## Ag8Al (I4/mmm, #139)
r²SCAN results
shear elastic modulus: 29 GPa
elastic modulus (E): 80 GPa